Calculated properties

| Formula | Functional | Result |
|---|---|---|
| hexagonal TaB2(10-11)/cubic CdSe(110) junction | r2SCAN+rVV10 | shortest distance across 2.11 Å; interface dipole 0.0493 eV |
| cubic SmRh(100)/monoclinic Gd3BiO3(20-1) junction | r2SCAN+rVV10 | shortest distance across 2.61 Å; interface dipole -0.0616 eV |
| Pnma Ir2Si(010) on P-1 HfZrO4(001) [baddeleyite (001)] | r2SCAN+rVV10 | shortest distance across 1.74 Å; interface dipole 0.788 eV |
| cubic SrTiO3(100)/orthorhombic PtF4(010) junction | r2SCAN+rVV10 | shortest distance across 2.51 Å |